{"compound": "Hf2Zn3Ga", "space_group": "Pmm2", "method": "MACE-MPA-0 (machine-learned potential)", "shear modulus (Hill average) [GPa]": 74.82, "Young's modulus (Hill average) [GPa]": 182.6, "Poisson's ratio (Hill average)": 0.220, "longitudinal speed of sound in a polycrystal [km/s]": 4.516, "transverse speed of sound in a polycrystal [km/s]": 2.705, "elastic Debye temperature [K]": 347.5}
{"compound": "Ga3AlAs2Sb2", "space_group": "Pmm2", "method": "MACE-MPA-0 (machine-learned potential)", "shear modulus (Hill average) [GPa]": 27.87, "Young's modulus (Hill average) [GPa]": 71.21, "Poisson's ratio (Hill average)": 0.278, "Vickers hardness (empirical estimate) [GPa]": 4.208, "longitudinal speed of sound in a polycrystal [km/s]": 4.294, "transverse speed of sound in a polycrystal [km/s]": 2.382}
{"compound": "Nb₂NiSi₂", "space_group": "Immm, #71", "method": "MACE-MPA-0 (machine-learned potential)", "shear modulus (Hill average) [GPa]": 129.0, "Young's modulus (Hill average) [GPa]": 323.1, "Poisson's ratio (Hill average)": 0.252, "longitudinal speed of sound in a polycrystal [km/s]": 7.441, "transverse speed of sound in a polycrystal [km/s]": 4.284, "elastic Debye temperature [K]": 584.9}
{"compound": "Cs₄GaBr₅", "space_group": "I4, #79", "method": "DFT (PBEsol)", "shear modulus (Hill average) [GPa]": 5.39, "Young's modulus (Hill average) [GPa]": 14.05, "elastic constant C11 [GPa]": 25.48, "elastic constant C12 [GPa]": 6.33, "elastic constant C13 [GPa]": 4.07}
{"compound": "Ir₂SnPb₃", "space_group": "Pn3̄m, #224", "method": "PET-MAD-S 1.6 (machine-learned potential)", "shear modulus (Hill average) [GPa]": 28.62, "Young's modulus (Hill average) [GPa]": 77.88, "highest zone-centre vibration of the computed cell [cm⁻¹]": 134.6, "energy of mixing from IrSn2 and IrPb2 in the Fm-3m structure [meV/atom]": 26.52, "Poisson's ratio (Hill average)": 0.360, "longitudinal speed of sound in a polycrystal [km/s]": 3.166}
{"compound": "NaLi2SbBr6", "space_group": "R-3", "method": "PET-OMat-S (machine-learned potential)", "shear modulus (Hill average) [GPa]": 6.57, "Young's modulus (Hill average) [GPa]": 16.79, "elastic constant C11 [GPa]": 30.98, "elastic constant C12 [GPa]": 10.51, "elastic constant C13 [GPa]": 6.09, "elastic constant C33 [GPa]": 14.82}
{"compound": "In₃GaP₃Bi", "space_group": "Cm, #8", "method": "DFT (PBEsol)", "shear modulus (Hill average) [GPa]": 25.31, "Young's modulus (Hill average) [GPa]": 66.18, "Poisson's ratio (Hill average)": 0.307, "longitudinal speed of sound in a polycrystal [km/s]": 4.035, "transverse speed of sound in a polycrystal [km/s]": 2.128, "elastic Debye temperature [K]": 237.3}
{"compound": "BaSr₃SbBr₅", "space_group": "Imm2, #44", "method": "PET-OMat-S+D3(BJ) (machine-learned potential)", "shear modulus (Hill average) [GPa]": 12.52, "Young's modulus (Hill average) [GPa]": 32.07, "highest zone-centre vibration of the computed cell [cm⁻¹]": 149.3, "Poisson's ratio (Hill average)": 0.281, "longitudinal speed of sound in a polycrystal [km/s]": 3.143, "transverse speed of sound in a polycrystal [km/s]": 1.735}
{"compound": "Lu₃RhNi₂", "space_group": "P4/mmm, #123", "method": "SevenNet-l3i5 (machine-learned potential)", "shear modulus (Hill average) [GPa]": 26.14, "Young's modulus (Hill average) [GPa]": 72.19, "elastic constant C11 [GPa]": 148.6, "elastic constant C12 [GPa]": 78.80, "elastic constant C13 [GPa]": 76.11, "elastic constant C33 [GPa]": 148.4}
{"compound": "rubidium hexafluorotungstate(V)", "space_group": "R3̄, #148", "method": "DFT (PBEsol)", "shear modulus (Hill average) [GPa]": 6.86, "Young's modulus (Hill average) [GPa]": 16.85, "elastic constant C11 [GPa]": 22.17, "elastic constant C12 [GPa]": 5.57, "elastic constant C13 [GPa]": 3.67, "elastic constant C33 [GPa]": 22.91}
{"compound": "VAl₂F₄", "space_group": "I4/mmm, #139", "method": "MACE-MPA-0 (machine-learned potential)", "shear modulus (Hill average) [GPa]": 26.17, "Young's modulus (Hill average) [GPa]": 67.67, "elastic constant C11 [GPa]": 141.1, "elastic constant C12 [GPa]": 33.79, "elastic constant C13 [GPa]": 23.04, "elastic constant C33 [GPa]": 74.24}
{"compound": "β-cobalt pyroarsenate", "method": "SevenNet-0 (machine-learned potential)", "remark": "doubtful: the cell is unstable against strain in DFT", "shear modulus (Hill average) [GPa]": 28.14, "Young's modulus (Hill average) [GPa]": 76.05, "Poisson's ratio (Hill average)": 0.351, "longitudinal speed of sound in a polycrystal [km/s]": 5.155, "transverse speed of sound in a polycrystal [km/s]": 2.467, "elastic Debye temperature [K]": 356.9}